Simulation summary

| Compound | Space group | Case | Method | Remark | Result |
|---|---|---|---|---|---|
| NiAl | Pm-3m, no. 221 | self-supporting film (orientation (110), thickness 0.4 nm), [1-10] transport, 2 ML slab, 300 K | PBEsol on rescaled r2SCAN geometries | not checked against measurements | ballistic conductance per width 7.32 G₀/nm; ballistic conductance per cross-sectional area 1.40 ×10¹⁵ S/m²; ratio to the bulk's ballistic conductance per area 1.36; ratio to the bulk's conductivity (at the same constant relaxation time) 1.36 |
| Rh | Fm-3m, no. 225 | self-supporting film (orientation (111), thickness 3.08 nm), [1-21] transport, 14 ML slab, 300 K | RPBE on rescaled r2SCAN geometries | not checked against measurements; functionals differ widely on its moments | ballistic conductance per width (Fermi level shifted by -0.2 eV) 74.2 G₀/nm; ballistic conductance per width (Fermi level shifted by -0.1 eV) 71.9 G₀/nm; ballistic conductance per width (Fermi level shifted by +0.1 eV) 70.7 G₀/nm; ballistic conductance per width (Fermi level shifted by +0.2 eV) 71.2 G₀/nm |
| NbP | I41md, no. 109 | self-supporting film (orientation (112), thickness 1.09 nm), asymmetric slab of 10 atomic layers, Nb-terminated top surface, T = 300 K, transport along [1-10] | PBEsol + non-self-consistent spin-orbit coupling on rescaled r2SCAN geometries | not checked against measurements; functionals differ widely on its moments | ballistic conductance per width (Fermi level shifted by -0.2 eV) 3.48 G₀/nm; ballistic conductance per width (Fermi level shifted by -0.1 eV) 3.40 G₀/nm; ballistic conductance per width (Fermi level shifted by +0.1 eV) 3.59 G₀/nm; ballistic conductance per width (Fermi level shifted by +0.2 eV) 3.76 G₀/nm |
| Cu | Fm-3m, no. 225 | self-supporting film (orientation (110), thickness 0.76 nm), thickness: 6 atomic layers, top-side adsorbate: ordered N at 5.5 atoms/nm², temperature: 300 K, transport direction: [1-10] | PBEsol on rescaled r2SCAN geometries | not checked against measurements | ballistic conductance per width (Fermi level shifted by -0.2 eV) 6.19 G₀/nm; ballistic conductance per width (Fermi level shifted by -0.1 eV) 5.13 G₀/nm; ballistic conductance per width (Fermi level shifted by +0.1 eV) 4.82 G₀/nm; ballistic conductance per width (Fermi level shifted by +0.2 eV) 6.30 G₀/nm |
| Nb | Im-3m | free-standing 0.7 nm thick (110) film, 3 atomic layers, 300 K, current along [1-1-1] | RPBE on rescaled r2SCAN geometries | not checked against measurements | ballistic conductance per width (Fermi level shifted by -0.2 eV) 13.9 G₀/nm; ballistic conductance per width (Fermi level shifted by -0.1 eV) 12.9 G₀/nm; ballistic conductance per width (Fermi level shifted by +0.1 eV) 13.4 G₀/nm; ballistic conductance per width (Fermi level shifted by +0.2 eV) 13.4 G₀/nm |
| TaN | P-6m2, no. 187 | self-supporting film (orientation (0001), thickness 0.72 nm), 5 atomic layers, Ta-terminated on both sides, ordered Cl adlayer of 6.7 atoms/nm² on the top surface, T = 300 K, transport along [1-100] | PBEsol on rescaled r2SCAN geometries | not checked against measurements; a slightly lower magnetic state may exist; the adsorbed atoms are so close that they probably repel and overlap | ballistic conductance per width (Fermi level shifted by -0.2 eV) 6.39 G₀/nm; ballistic conductance per width (Fermi level shifted by -0.1 eV) 5.61 G₀/nm; ballistic conductance per width (Fermi level shifted by +0.1 eV) 3.51 G₀/nm; ballistic conductance per width (Fermi level shifted by +0.2 eV) 2.77 G₀/nm |
| RuAl | Pm-3m | free-standing 0.78 nm thick (111) film, 9 atomic layers, both faces Al-terminated, with 6.5 F atoms/nm² adsorbed in an ordered layer on the top face, 300 K, current along [1-21] | RPBE on rescaled r2SCAN geometries | not checked against measurements | ballistic conductance per width 5.98 G₀/nm; ballistic conductance per cross-sectional area 0.590 ×10¹⁵ S/m²; ratio to the bulk's ballistic conductance per area 0.443; ratio to the bulk's conductivity (at the same constant relaxation time) 0.264; ratio to the clean film's ballistic conductance (along the same crystal direction) 1.14 |
| TiSi2 | Fddd, no. 70 | self-supporting film (orientation (010), thickness 0.62 nm), a < b < c, 9 atomic layers thick, both surfaces Si-terminated, cut 0.72 Å above the next Ti plane, T = 300 K, transport along [100] | DFT (r2SCAN) | not checked against measurements | ballistic conductance per width 4.02 G₀/nm; ballistic conductance per cross-sectional area 0.505 ×10¹⁵ S/m²; ratio to the bulk's ballistic conductance per area 0.754; ratio to the bulk's conductivity (at the same constant relaxation time) 0.478 |